{"formula": "zirconium boride ZrB2", "sg": "P6/mmm", "case": "O at a vacancy trap on the B sublattice, O at a site neighboring 1 B", "xc": "r²SCAN", "minimum O-B distance [Å]": 1.40, "O–vacancy distance (vacancy on the nearest ideal B site) [Å]": 0.74}